Calculated properties

[DFT-r2SCAN] HgBi₂O₂S₂ in P4̄m2, #115: total magnetic moment per atom = 0.0 μB/atom